First-principles data

Calculations on AlIn$_{3}$P$_{4}$ (P-43m) (-1% uniaxial strain along [111]) with DFT (r2SCAN) yield a volume per atom of 24.2 Å^3/atom.